First-principles data

Calculations on the reaction [C4H10O3P]H* + HfCp(NMe2)3 → [C4H10O3P]Hf(C5H5)(NMe2)2* + HNMe2 (HfCp(NMe2)3 = (cyclopentadienyl)tris(dimethylamido)hafnium) at a full inhibitor layer of butylphosphonic acid (bound by BuPO3H2 → PC4H10O3* + ½ H2; 5.4 per nm²), less one molecule per cell, on clean W(110) surface (1.48 nm² supercell, gas pressure 10 Pa) with transition-state theory on optB88-vdW//r²SCAN+rVV10 (remark: not checked against measurements; a higher saddle may lie on the way; an unconfirmed saddle; the reference layer relaxed to a lower form; with estimated vibrations) yield an Arrhenius activation energy of the reaction from the adsorbed state at 250 °C of 1.22 eV, a log k (base 10, k in s⁻¹) for the surface reaction from the adsorbed state at 250 °C of -3.5 and a log10 of the reaction probability at 250 °C of -16.1.
With transition-state theory on r²SCAN+rVV10, we obtain for the reaction O-H* + butanal → O-(butanal·H)* on methylated amorphous SiO2 (a model of SiOCH), with 2.8 Si-CH3 and 1.4 OH per nm² (1.45 nm² cell, gas at 10 Pa) (remark: this method missed its lab check on sticking probabilities; one patch of a glass that a learned potential made; the slab may have a lower form) an Arrhenius activation energy of the reaction from the adsorbed state at 250 °C of 1.70 eV, a log10 of the prefactor of the reaction from the adsorbed state in s⁻¹ at 250 °C of 12.2, a log k (base 10, k in s⁻¹) for the surface reaction from the adsorbed state at 250 °C of -4.2, a log10 of the reverse rate constant in s⁻¹ at 250 °C of -2.3 and a log10 of the gross forward rate per site in s⁻¹ at 250 °C, not corrected for the reverse reaction of -10.1.
With transition-state theory on rev-vdW-DF2//r²SCAN+rVV10, we obtain for the reaction N-H* + HfCp(NMe2)3 → N-Hf(C5H5)(NMe2)2* + HNMe2 (HfCp(NMe2)3 = (cyclopentadienyl)tris(dimethylamido)hafnium) at a full inhibitor layer of CF3COOH (bound by CF3COOH + NH2* → C2O2F3* + NH3; 3.4 per nm²), less one molecule per cell, on a-Si₃N₄ with an areal density of 4.3 per nm² for NH₂ and 4.3 per nm² for NH (1.16 nm² supercell, gas pressure 10 Pa) (remark: not checked against measurements; an unconfirmed saddle; its edge-sharing tetrahedra may be unusually reactive; one patch of a glass that a learned potential made; the slab has a lower form; with estimated vibrations) an Arrhenius activation energy of the reaction from the adsorbed state at 250 °C of 1.71 eV, a log k (base 10, k in s⁻¹) for the surface reaction from the adsorbed state at 250 °C of -7.7, a log10 of the reverse rate constant in s⁻¹ at 250 °C of 11.3 and a log10 of the reaction probability at 250 °C of -19.3.
Calculations on the reaction [C4H10O3P]H* + Hf(MeCp)2Me(OMe) → [C4H10O3P]Hf(MeCp)2(OMe)* + CH4 (Hf(MeCp)2Me(OMe) = methoxo(methyl)bis(methylcyclopentadienyl)hafnium) at a full inhibitor layer of butylphosphonic acid (bound by BuPO3H2 + OH* → PC4H10O3* + H2O; 3.3 per nm²) on amorphous HfO2 with 6.7 OH per nm² (1.19 nm² cell, gas at 10 Pa) with transition-state theory on HSE06-D3(BJ)//r²SCAN+rVV10 (remark: not checked against measurements; one patch of a glass that a learned potential made; with estimated vibrations) yield an Arrhenius activation energy of the reaction from the adsorbed state at 250 °C of 0.96 eV, a log k (base 10, k in s⁻¹) for the surface reaction from the adsorbed state at 250 °C of 3.1 and a log10 of the reaction probability at 250 °C of -7.9.
Calculations on the reaction HfCp2Cl2 → C10H9Cl2Hf* + H* (by C-H scission; HfCp2Cl2 = dichlorobis(cyclopentadienyl)hafnium) at a full inhibitor layer of (dimethylamino)trimethylsilane (bound by SiMe3(NMe2) → SiC5H14N* + ½ H2; 1.9 per nm²) on clean Ru(0001) surface (1.57 nm² supercell, gas pressure 10 Pa) with transition-state theory on rev-vdW-DF2//r²SCAN+rVV10 (remark: not checked against measurements; an unconfirmed saddle; the inhibitors move aside, over an unknown barrier; with estimated vibrations) yield an Arrhenius activation energy of the reaction from the adsorbed state at 250 °C of 0.17 eV, a log k (base 10, k in s⁻¹) for the surface reaction from the adsorbed state at 250 °C of 10.6, a log10 of the reverse rate constant in s⁻¹ at 250 °C of 7.5 and a log10 of the reaction probability at 250 °C of -3.4.
Calculations on the reaction O-H* + SiH4 → O-SiH3* + H2 on amorphous Al₂O₃ surface with an OH density of 7.2 nm⁻² (1.11 nm² supercell, gas pressure 10 Pa) with transition-state theory on ωB97M-V//r²SCAN+rVV10 (remark: r2SCAN+rVV10 missed its lab check on sticking probabilities; a higher saddle may lie on the way; an unconfirmed saddle; an upper limit; from a constrained structure, not a true saddle; includes a surface proton's move; one patch of a glass that a learned potential made; other bonds change too; the slab has a lower form) yield an Arrhenius activation energy of the reaction from the adsorbed state at 250 °C of 0.93 eV and a log k (base 10, k in s⁻¹) for the surface reaction from the adsorbed state at 250 °C of 2.6.
With transition-state theory on optB88-vdW//r²SCAN+rVV10, we obtain for the reaction C2H5S* + H2 → EtSH + H* at a full inhibitor layer of ethanethiol (bound by EtSH → C2H5S* + ½ H2; 6.1 per nm²) on clean Cu(111) surface (1.48 nm² supercell, gas pressure 10 Pa) (remark: r2SCAN+rVV10 missed its lab check on layers' densities and losses; a higher saddle may lie on the way) an Arrhenius activation energy of the reaction from the adsorbed state at 250 °C of 0.99 eV, a log k (base 10, k in s⁻¹) for the surface reaction from the adsorbed state at 250 °C of -0.7, a log10 of the reverse rate constant in s⁻¹ at 250 °C of 8.7 and a log10 of the reaction probability at 250 °C of -12.0.
Calculations on the reaction Mo(C6H6)2 → C12H11Mo* + H* (by C-H scission, on the surface's metal atoms) at a full inhibitor layer of bis(dimethylamino)dimethylsilane (bound by SiMe2(NMe2)2 → SiC4H12N* + C2H6N*; 1.1 per nm²) on pristine (100) surface of TiN (1.78 nm² supercell, gas pressure 10 Pa) with transition-state theory on rev-vdW-DF2//r²SCAN+rVV10 (remark: not checked against measurements; from a constrained structure, not a true saddle; its electronic state is in doubt; with estimated vibrations) yield an Arrhenius activation energy of the reaction from the adsorbed state at 250 °C of 1.93 eV and a log k (base 10, k in s⁻¹) for the surface reaction from the adsorbed state at 250 °C of -5.8.